single Hf-for-Ti substitution 5.1 Å under the mixed Si–Ti termination of TiSi(210), unit-cell axes b < c < a by rev-vdW-DF2 -> height of the hafnium atom over the uppermost atoms of the pristine surface -5.12 Å, deviation of the hafnium atom from the regular lattice position 0.03 Å, nearest Hf–Si separation 2.61 Å, nearest Hf–Ti separation 3.19 Å, Bader net atomic charge Q(Hf) 1.16 e, largest host-lattice atomic displacement u_max 0.09 Å